1. IrTiCu₆ (space group P4/mmm): GGA-PBEsol (remark: without LO-TO splitting) top zone-centre optical mode 252 cm-1
2. TiGeO₄ (space group I4̄m2), (110) biaxial strain, ε = -1.2%: SG4 theoretical electronic band gap 2.5 eV
3. MgFeO₂ (space group P4/mmm): LDA net magnetization 1.0 μB per atom
4. Tl3TeBr (space group C2/m): rVV10 bulk modulus B0 22 GPa
5. MoW₇ (space group P4/mmm): PBEsol+DMFT largest long-lived d-shell local moment in the paramagnetic state 0.000 μB, largest equal-time local magnetic moment of any d shell 1.712 μB, quasiparticle mass enhancement 1.012
6. SnGeSi₆ (space group Pmm2): LDA V/N 21 A^3/atom
7. CaInSeS (space group R3m): GGA-PBEsol theoretical electronic band gap 0.0 eV
8. Zn₃CdSSe₂Te (space group P1), +0.8% uniaxial strain parallel to [001]: GGA-PBEsol lowest Γ-point phonon frequency excluding acoustic modes (imaginary reported as negative) 56.66 cm-1